First-principles data

formula  case  functional  remark  result
amorphous SiO2 with 4.1 OH per nm²  reaction [C2H3O2]* + AlMe2(OiPr) → Me* + [C2H3O2]AlMe(OiPr) (AlMe2(OiPr) = isopropoxodimethylaluminium) at a full inhibitor layer of acetic acid (bound by AcOH + OH* → C2H3O2* + H2O; 3.4 per nm²), 1.45 nm² cell  optB88-vdW//r2SCAN+rVV10  not checked against measurements; one patch of a glass that a learned potential made; the slab has a lower form  reaction energy (from the separated reactants to the adsorbed products) -2.10 eV; reaction energy (from the separated reactants to the separated products) -0.96 eV
dissociation of adsorbed HCOOH into adsorbed HCOO and H on Mo(110) with 2.3 preadsorbed Cp ligands per nm²  in-plane cell area 1.75 nm²  r2SCAN+rVV10//rev-vdW-DF2  not checked against measurements  reaction energy (each species adsorbed separately) -1.43 eV
bare Ru(0001)  reaction C2H3O2* → C2H3O* + O* at a full inhibitor layer of acetic acid (bound by AcOH → C2H3O2* + ½ H2; 7.6 per nm²), 1.57 nm² cell  rev-vdW-DF2//r2SCAN+rVV10  r2SCAN+rVV10 missed its lab check on layers' densities and losses; other bonds change too; the products may lie far above their lowest places  reaction energy (to the adsorbed products) 2.01 eV
reaction Ti(cyclo[CCHCHCHCH])(N(CH3)2)3* → Ti(N(CH3)2)3* + cyclo[CCHCHCHCH]* on N/Ti-terminated TiN(100)  -  r2SCAN+rVV10//rev-vdW-DF2  this method puts whole depositions too far uphill  reaction energy (each species adsorbed separately) 0.93 eV
clean AlN(10-10) slab  etch step *NH2 + *NH → *N + NH3(g) (NH3 forming from NH2 and a neighbouring NH; once the site has reacted with 3 HCl), surface area of 0.93 nm² per cell  HSE06-D3(BJ)//r2SCAN+rVV10  not checked against measurements; the initial surface may have a lower form  reaction energy (to the separated products) 4.61 eV; reaction energy (to the adsorbed products, before desorption) 2.90 eV
dissociation of Ir(CH₃C(O)CHC(CH₂)O)(CO)₂* into Ir(CO)₂* and CH₃C(O)CHC(CH₂)O* on Al/Ir-terminated IrAl(110)  -  optB88-vdW//rev-vdW-DF2  this method puts whole depositions too far uphill  reaction energy (each species adsorbed separately) -0.42 eV
amorphous HfO₂ network  reaction Hf-O + HBr → Hf-Br + H-O of one molecule with one Hf-O bond, attack on the Hf of an HfO7 unit at one 1.92 Å bond chosen for a low saddle point, leaving O shared by 2 Hf with a bridging angle of 113°  r2SCAN+rVV10  this method missed its lab check on reaction energies; a learned potential made the glass; other bonds change too; the search is unsure in glasses with a metal; the molecule falls apart with no barrier; the attacked bond doesn't fully break  reaction energy (from the free gas and the empty glass, negative if favourable) -0.22 eV
CH₂CH* → C₂H₂* + H* on the Ni/Si-terminated NiSi(010) surface (lattice parameters b < a < c)  -  rev-vdW-DF2  not checked against measurements  reaction energy (each species adsorbed separately) -0.05 eV
decomposition SiH₂Cl* → SiH₂* + Cl* over Si-terminated IrSi(011), indexed with b < a < c  -  rev-vdW-DF2  not checked against measurements  reaction energy (each species adsorbed separately) -0.28 eV
dissociation of adsorbed SiH₂Cl into adsorbed SiHCl and adsorbed H on the Ru/Si-terminated (110) surface of CsCl-type RuSi  -  rev-vdW-DF2  not checked against measurements  reaction energy (each species adsorbed separately) 0.22 eV
splitting of adsorbed Al(CH₃CH(CH₂)CH₃)2F into surface-bound Al(CH₃CH(CH₂)CH₃)2 and one fluorine adatom on the aluminum-terminated (110) face of Al₃Ti  -  r2SCAN+rVV10//rev-vdW-DF2  this method puts whole depositions too far uphill  reaction energy (each species adsorbed separately) 0.44 eV
the reaction ScHI2* + H* → ScI2* + H2* on Al/Sc-terminated Al3Sc(111)  -  rev-vdW-DF2  this method puts whole depositions too far uphill  reaction energy (each species adsorbed separately) 0.53 eV
amorphous Si3N4 with 4.3 NH2 and 4.3 NH per nm²  reaction Ru(tmm)(CO)3 → Ru(tmm)(CO)2* + CO (Ru(tmm)(CO)3 = tricarbonyl(trimethylenemethane)ruthenium) at a full inhibitor layer of hexafluoroacetylacetone (enol) (bound by Hhfac + NH2* → C5HO2F6* + NH3; 1.7 per nm²), 1.16 nm² cell  rev-vdW-DF2//r2SCAN+rVV10  not checked against measurements; its edge-sharing tetrahedra may be unusually reactive; one patch of a glass that a learned potential made; the slab has a lower form  reaction energy (from the separated reactants to the adsorbed products) 1.89 eV; reaction energy (from the separated reactants to the separated products) 1.48 eV
the reaction PF* → F* + P* on Si-terminated hexagonal MoSi2(10-11)  -  optB88-vdW//rev-vdW-DF2  not checked against measurements  reaction energy (each species adsorbed separately) -1.36 eV
elementary step cyclo[CCCH₂CH₂CCCH₂CH]* + O* -> cyclo[CCCH₂CHCCCHCH₂]* + OH* on the Rh(211) surface  -  optB88-vdW//rev-vdW-DF2  not checked against measurements  reaction energy (each species adsorbed separately) -0.15 eV
reaction TiCl4* + Si* → TiCl3* + SiCl* on Si-terminated TiSi(210) (axes b < c < a)  -  rev-vdW-DF2  this method puts whole depositions too far uphill  reaction energy (each species adsorbed separately) 0.11 eV
Si(CH₃)(CHCH₂)* → SiCHCH₂* + CH₃* on Cu(111)  -  optB88-vdW//rev-vdW-DF2  not checked against measurements  reaction energy (each species adsorbed separately) 0.90 eV
surface decomposition of (CH₃)₃CNH₂* to (CH₃)₃CNH* + H* on the Si termination of Mo₃Si(110)  -  rev-vdW-DF2  not checked against measurements  reaction energy (each species adsorbed separately) 0.10 eV
dissociation of adsorbed SiF₂I₂ into SiF₂I* and I* on Si-terminated C54 TiSi₂(111)  -  r2SCAN+rVV10//rev-vdW-DF2  not checked against measurements  reaction energy (each species adsorbed separately) -1.03 eV
amorphous silicon nitride with 20 at.% incorporated H (SiN:H, simulated as Si₄₄N₆₂H₂₆)  reaction Si-H + HF → Si-F + H2 of one molecule with one Si-H bond, for a single 1.48 Å bond chosen for its low-energy transition state, bond lengths at the attacked atom Si–H 1.48 Å and Si–N 1.69, 1.72 and 1.78 Å, departing H bound to 1 Si  r2SCAN on r2SCAN+rVV10 geometries  the same calculation in r2SCAN+rVV10 missed its lab check on reaction energies; the glass is a bond-switching model  reaction energy (from the free gas and the empty glass, with the by-product removed to the gas, negative if favourable) -1.52 eV
the reaction Al(acac)(CH3)2* → Al(acac)(CH3)* + CH3* on Al-terminated θ-CuAl2(001)  acac: acetylacetonate  rev-vdW-DF2  this method puts whole depositions too far uphill  reaction energy (each species adsorbed separately) -0.14 eV
elementary step *SiCH₃ → *CH₃ + *Si on the Co/Si-terminated (100) facet of CoSi  -  rev-vdW-DF2  not checked against measurements  reaction energy (each species adsorbed separately) 0.19 eV
otherwise clean Ge(001) surface in its 2×1 reconstruction under −1.5% in-plane strain  reaction BH2* → BH* + H* (decomposition of an adsorbed fragment; the group's H moves to a surface Ge atom that is three or more bonds from its site, and its B atom bonds to a surface Ge atom that is two bonds from its site) at the two atoms of one dimer (Ge-BH2 and Ge-H), A = 2.48 nm² per surface cell  RPBE//r2SCAN+rVV10  not checked against measurements; a state with two lone dangling bonds may have a lower, spin-polarized form; the surface rearranged as it relaxed  reaction energy 0.84 eV
the reaction CCHCHO* + O* → CCHCO* + OH* on Ir(111)  -  optB88-vdW//rev-vdW-DF2  not checked against measurements  reaction energy (each species adsorbed separately) 0.22 eV
reaction Al(CH3)3* → Al(CH3)2* + CH3* on Al/Ni-terminated NiAl(110) precovered with 8.5 CO per nm²  in-plane cell area 0.94 nm²  RPBE//rev-vdW-DF2  this method puts whole depositions too far uphill; it may split as it lands  reaction energy (each species adsorbed separately) 0.93 eV
CHCHCCHCHC* → CCHCHC* + C₂H₂* on W(110)  -  optB88-vdW//rev-vdW-DF2  not checked against measurements  reaction energy (each species adsorbed separately) -1.13 eV
Si₃₂C₁₆O₄₈H₃₂ supercell representing OSG (SiCOH) with one CH₂ bridge per three oxygen bridges  reaction Si-C + NH3 → Si-NH2 + H-C of one molecule with one Si-C bond, attack on Si bonded to 2 O and 2 C, cleaving one typical 1.85 Å bond to C that carries 2 H and 2 Si, at 110°, 110° and 111° to that bond  r2SCAN+rVV10  this method missed its lab check on reaction energies; the glass is a bond-switching model  reaction energy (from the free gas and the empty glass, negative if favourable) 0.16 eV
surface decomposition of AlH₂I* to AlHI* + H* on the Al termination of Al₃Ta(110)  -  optB88-vdW//rev-vdW-DF2  this method puts whole depositions too far uphill  reaction energy (each species adsorbed separately) 0.73 eV